Simulation summary

Zn₂CuSr₂P₃ [P6₃/mmc]
functional: r2SCAN, averaged at 300 K
⟨mh*⟩: 0.381 m_e

ordered ZnSe₀.₂S₀.₈ [Imm2]
functional: a calculation of effective masses (r2SCAN on HSE06's structure, without spin-orbit coupling)
⟨mh*⟩: 0.60 m_e
conduction-band density of states effective mass: 0.181 m_e
electron effective mass in the lightest direction: 0.186 m_e
electron effective mass in the heaviest direction: 0.187 m_e
energy of the next band above the CBM at the same k-point, relative to the CBM: 1.69 eV
hole density-of-states effective mass: 1.427 m_e

SnSrN₂ [I-42d]
functional: r2SCAN, averaged at 300 K
⟨mh*⟩: 1.00 m_e

PbLi₂S₂ [P-3m1]
functional: r2SCAN+rVV10, averaged at 300 K
⟨mh*⟩: 0.61 m_e

W₂SBr₂ [Cmcm]
functional: r2SCAN+rVV10, averaged at 300 K
⟨mh*⟩: 0.58 m_e

Sn₂BaO₅ [Cmmm]
functional: a calculation of effective masses (r2SCAN on HSE06's structure, without spin-orbit coupling)
⟨mh*⟩: 4.04 m_e
conduction-band density of states effective mass: 0.22 m_e
electron effective mass in the lightest direction: 0.20 m_e
electron effective mass in the heaviest direction: 0.25 m_e
energy of the next band above the CBM at the same k-point, relative to the CBM: 3.39 eV
hole density-of-states effective mass: 7.53 m_e

BaLiSb [Pnma]
functional: a calculation of effective masses (r2SCAN on HSE06+D3's structure, without spin-orbit coupling)
⟨mh*⟩: 0.51 m_e
conduction-band density of states effective mass: 0.57 m_e
electron effective mass in the lightest direction: 0.32 m_e
electron effective mass in the heaviest direction: 0.98 m_e
energy of the next band above the CBM at the same k-point, relative to the CBM: 0.45 eV
hole density-of-states effective mass: 0.76 m_e

Mg₂SrSb₂ [P-3m1]
functional: r2SCAN+rVV10, averaged at 300 K
⟨mh*⟩: 0.49 m_e

Zn₃Te₂I₂ [P-4m2]
functional: r2SCAN+D4, averaged at 300 K
⟨mh*⟩: 0.82 m_e

dolomite-type BaTi(BO3)2 [R-3]
functional: r2SCAN, averaged at 300 K
⟨mh*⟩: 2.43 m_e

WSnCu₆S₈ [F-43m]
functional: r2SCAN, averaged at 300 K
⟨mh*⟩: 1.13 m_e

TlLiSe [P4/nmm]
functional: a calculation of effective masses (r2SCAN on HSE06's structure, without spin-orbit coupling)
⟨mh*⟩: 1.03 m_e
conduction-band density of states effective mass: 0.32 m_e
electron effective mass in the lightest direction: 0.26 m_e
electron effective mass in the heaviest direction: 0.51 m_e
energy of the next band above the CBM at the same k-point, relative to the CBM: 3.27 eV
hole density-of-states effective mass: 1.43 m_e